We ran DFT (PBEsol) on polar orthorhombic (Pca21) Hf0.5Zr0.5O2 with La on 12.5% of the cation sites, Ce on 6.25% of the cation sites and compensating vacancies on 3.12% of the O sites (stress-free, one quasi-random Hf13Zr13La4Ce2O62 cell, single domain, axis 1 the long one and 3 along the polarization as counted from fluorite) (remark: not checked against measurements; the polar phase is strongly distorted) and found that its elastic constant C11 is 322 GPa, its elastic constant C22 is 360 GPa, its elastic constant C33 is 356 GPa, its elastic constant C23 is 133 GPa, its elastic constant C13 is 115 GPa and its elastic constant C12 is 128 GPa. When polar orthorhombic (Pca21) ZrO2 with Ti on 3.12% of the cation sites (stress-free, one quasi-random Zr31TiO64 cell, single domain, axis 1 the long one and 3 along the polarization as counted from fluorite) is calculated with DFT (r2SCAN) (remark: not checked against measurements), the elastic constant C11 is 317 GPa, the elastic constant C22 is 375 GPa, the elastic constant C33 is 372 GPa, the elastic constant C23 is 116 GPa, the elastic constant C13 is 84 GPa and the elastic constant C12 is 114 GPa. When polar Pca2₁ HfO2 containing Sr on 6.25% of cation sites together with compensating O-site vacancies on 3.12% of O sites ((001) film at -2% biaxial strain, one quasi-random Hf30Sr2O62 cell, single domain, axis 1 the long one and 3 along the polarization as counted from fluorite) is calculated with r2SCAN+rVV10 (remark: not checked against measurements), the elastic constant C11 is 420 GPa, the elastic constant C22 is 351 GPa, the elastic constant C33 is 389 GPa, the elastic constant C23 is 134 GPa, the elastic constant C13 is 137 GPa and the elastic constant C12 is 178 GPa. When cation-deficient wurtzite Al0.83Sc0.17N with 4.17% of cation sites vacant to compensate O on 12.5% of anion sites (stress-free, one quasi-random Al38Sc8N42O6 cell, single domain) is calculated with r2SCAN+rVV10 (remark: not checked against measurements), the elastic constant C11 is 320 GPa, the elastic constant C12 is 135 GPa, the elastic constant C13 is 122 GPa, the elastic constant C33 is 250 GPa and the elastic constant C44 is 102 GPa. We ran r2SCAN+rVV10 on wurtzite-type AlN ((0001) film at +2% biaxial strain, single domain) (remark: not checked against measurements) and found that its elastic constant C11 is 370 GPa, its elastic constant C12 is 111 GPa, its elastic constant C13 is 105 GPa, its elastic constant C33 is 324 GPa and its elastic constant C44 is 129 GPa. We ran DFT (r2SCAN) on polar Pca2₁ Hf0.5Zr0.5O2 containing Nd on 12.5% of cation sites together with compensating O-site vacancies on 3.12% of O sites (stress-free, one quasi-random Hf14Zr14Nd4O62 cell, single domain, axis 1 the long one and 3 along the polarization as counted from fluorite) (remark: not checked against measurements) and found that its elastic constant C11 is 301 GPa, its elastic constant C22 is 358 GPa, its elastic constant C33 is 362 GPa, its elastic constant C23 is 128 GPa, its elastic constant C13 is 105 GPa and its elastic constant C12 is 131 GPa. We ran hybrid DFT (HSE06) on gadolinium- and cerium-doped Pca2_1 ZrO2 with the two dopants on 6.25% and 3.12% of the cation sites respectively and 1.56% of the O sites vacant for charge compensation (stress-free, one quasi-random Zr29Gd2CeO63 cell, single domain, axis 1 the long one and 3 along the polarization as counted from fluorite) (remark: not checked against measurements) and found that its elastic constant C11 is 324 GPa, its elastic constant C22 is 384 GPa, its elastic constant C33 is 383 GPa, its elastic constant C23 is 128 GPa, its elastic constant C13 is 102 GPa and its elastic constant C12 is 129 GPa. We ran DFT (r2SCAN) on wurtzite Al0.67Sc0.33N with carbon and oxygen impurities occupying 4.17% and 4.17% of the anion sublattice, respectively (stress-free, one quasi-random Al32Sc16C2N44O2 cell, single domain) (remark: not checked against measurements) and found that its elastic constant C11 is 309 GPa, its elastic constant C12 is 152 GPa, its elastic constant C13 is 127 GPa, its elastic constant C33 is 214 GPa and its elastic constant C44 is 105 GPa. We ran r2SCAN+rVV10 on cation-deficient wurtzite Al0.75Sc0.25N with 2.08% of cation sites vacant to compensate O on 6.25% of anion sites ((0001) film at -2% biaxial strain, one quasi-random Al35Sc12N45O3 cell, single domain) (remark: not checked against measurements) and found that its elastic constant C11 is 338 GPa, its elastic constant C12 is 164 GPa, its elastic constant C13 is 126 GPa, its elastic constant C33 is 300 GPa and its elastic constant C44 is 88 GPa. When the polar o-phase of HfO2 (space group Pca2_1) doped with Ta at 12.5% of cation sites and charge-balanced by vacancies on 3.12% of cation sites (stress-free, one quasi-random Hf27Ta4O64 cell, single domain, axis 1 the long one and 3 along the polarization as counted from fluorite) is calculated with DFT (LDA) (remark: not checked against measurements), the elastic constant C11 is 407 GPa, the elastic constant C22 is 382 GPa, the elastic constant C33 is 368 GPa, the elastic constant C23 is 124 GPa, the elastic constant C13 is 124 GPa and the elastic constant C12 is 159 GPa. We ran DFT (r2SCAN) on calcium- and hafnium-codoped wurtzite AlN, with 16.7% and 16.7% of cation sites occupied, respectively ((0001) film at -1% biaxial strain, one quasi-random Al32Ca8Hf8N48 cell, single domain) (remark: not checked against measurements) and found that its elastic constant C11 is 280 GPa, its elastic constant C12 is 134 GPa, its elastic constant C13 is 116 GPa, its elastic constant C33 is 243 GPa and its elastic constant C44 is 77 GPa. When zinc- and hafnium-codoped wurtzite Al0.75Sc0.25N, with 4.17% and 4.17% of cation sites occupied, respectively (stress-free, one quasi-random Al32Sc12Hf2Zn2N48 cell, single domain) is calculated with DFT (LDA) (remark: not checked against measurements), the elastic constant C11 is 312 GPa, the elastic constant C12 is 155 GPa, the elastic constant C13 is 139 GPa, the elastic constant C33 is 211 GPa and the elastic constant C44 is 96 GPa. When wurtzite AlN with carbon and oxygen impurities occupying 2.08% and 2.08% of the anion sublattice, respectively (stress-free, Al48CN46O cell, single domain) is calculated with r2SCAN+rVV10 (remark: not checked against measurements), the elastic constant C11 is 405 GPa, the elastic constant C12 is 142 GPa, the elastic constant C13 is 105 GPa, the elastic constant C33 is 361 GPa and the elastic constant C44 is 122 GPa. When beryllium- and tin-codoped wurtzite GaN, with 16.7% and 16.7% of cation sites occupied, respectively (stress-free, one quasi-random Ga32Be8Sn8N48 cell, single domain) is calculated with r2SCAN+rVV10 (remark: not checked against measurements), the elastic constant C11 is 336 GPa, the elastic constant C12 is 125 GPa, the elastic constant C13 is 96 GPa, the elastic constant C33 is 359 GPa and the elastic constant C44 is 91 GPa. When Y-doped wurtzite AlN with Y on 25% of cation sites (stress-free, one quasi-random Al36Y12N48 cell, single domain) is calculated with r2SCAN+rVV10 (remark: not checked against measurements), the elastic constant C11 is 286 GPa, the elastic constant C12 is 135 GPa, the elastic constant C13 is 119 GPa, the elastic constant C33 is 263 GPa and the elastic constant C44 is 86 GPa. We ran r2SCAN+rVV10 on polar orthorhombic (Pca21) ZrO2 with Sr on 3.12% of the cation sites and compensating vacancies on 1.56% of the O sites ((001) film at -3% biaxial strain, one quasi-random Zr31SrO63 cell, single domain, axis 1 the long one and 3 along the polarization as counted from fluorite) (remark: not checked against measurements) and found that its elastic constant C11 is 441 GPa, its elastic constant C22 is 351 GPa, its elastic constant C33 is 393 GPa, its elastic constant C23 is 145 GPa, its elastic constant C13 is 141 GPa and its elastic constant C12 is 204 GPa. We ran DFT (PBEsol) on magnesium- and zirconium-codoped wurtzite Al0.75Sc0.25N, with 8.33% and 8.33% of cation sites occupied, respectively (stress-free, one quasi-random Al28Sc12Zr4Mg4N48 cell, single domain) (remark: not checked against measurements) and found that its elastic constant C11 is 278 GPa, its elastic constant C12 is 145 GPa, its elastic constant C13 is 131 GPa, its elastic constant C33 is 161 GPa and its elastic constant C44 is 94 GPa. When Y-doped wurtzite Al0.67Sc0.33N with Y on 8.33% of cation sites ((0001) film at 0% biaxial strain, one quasi-random Al28Sc16Y4N48 cell, single domain) is calculated with DFT (PBEsol) (remark: not checked against measurements), the elastic constant C11 is 265 GPa, the elastic constant C12 is 147 GPa, the elastic constant C13 is 131 GPa, the elastic constant C33 is 172 GPa and the elastic constant C44 is 92 GPa. When Hf-doped wurtzite Zn0.67Mg0.33O with Hf on 2.08% of cation sites and charge-compensating vacancies on 2.08% of cation sites (stress-free, one quasi-random Zn30Mg16HfO48 cell, single domain) is calculated with DFT (LDA) (remark: not checked against measurements), the elastic constant C11 is 202 GPa, the elastic constant C12 is 124 GPa, the elastic constant C13 is 109 GPa, the elastic constant C33 is 147 GPa and the elastic constant C44 is 42 GPa. When polar orthorhombic (Pca21) ZrO2 with Y on 12.5% of the cation sites and Mo on 6.25% of the cation sites (stress-free, one quasi-random Zr26Y4Mo2O64 cell, single domain, axis 1 the long one and 3 along the polarization as counted from fluorite) is calculated with DFT (r2SCAN) (remark: not checked against measurements), the elastic constant C11 is 267 GPa, the elastic constant C22 is 337 GPa, the elastic constant C33 is 342 GPa, the elastic constant C23 is 108 GPa, the elastic constant C13 is 75 GPa and the elastic constant C12 is 98 GPa. We ran DFT (LDA) on orthorhombic (oIII, Pca2_1) Hf0.25Zr0.75O2 with 6.25% of its oxygen sites left vacant without charge compensation (stress-free, one quasi-random Zr24Hf8O60 cell, single domain, axis 1 the long one and 3 along the polarization as counted from fluorite) (remark: not checked against measurements) and found that its elastic constant C11 is 382 GPa, its elastic constant C22 is 361 GPa, its elastic constant C33 is 307 GPa, its elastic constant C23 is 121 GPa, its elastic constant C13 is 123 GPa and its elastic constant C12 is 166 GPa. When polar orthorhombic (Pca21) ZrO2 with Y on 6.25% of the cation sites and compensating vacancies on 1.56% of the O sites ((111) film at +2% biaxial strain, one quasi-random Zr30Y2O63 cell, single domain, axis 1 the long one and 3 along the polarization as counted from fluorite) is calculated with r2SCAN+rVV10 (remark: not checked against measurements), the elastic constant C11 is 287 GPa, the elastic constant C22 is 359 GPa, the elastic constant C33 is 361 GPa, the elastic constant C23 is 111 GPa, the elastic constant C13 is 80 GPa and the elastic constant C12 is 104 GPa. When Sb-doped wurtzite GaN with Sb on 33.3% of cation sites (stress-free, one quasi-random Ga32Sb16N48 cell, single domain) is calculated with hybrid DFT (HSE06) (remark: not checked against measurements), the elastic constant C11 is 212 GPa, the elastic constant C12 is 74 GPa, the elastic constant C13 is 42 GPa, the elastic constant C33 is 116 GPa and the elastic constant C44 is 46 GPa. We ran r2SCAN+rVV10 on polar orthorhombic (Pca21) HfO2 with Ti on 25% of the cation sites (stress-free, one quasi-random Hf24Ti8O64 cell, single domain, axis 1 the long one and 3 along the polarization as counted from fluorite) (remark: not checked against measurements) and found that its elastic constant C11 is 268 GPa, its elastic constant C22 is 387 GPa, its elastic constant C33 is 383 GPa, its elastic constant C23 is 113 GPa, its elastic constant C13 is 58 GPa and its elastic constant C12 is 90 GPa.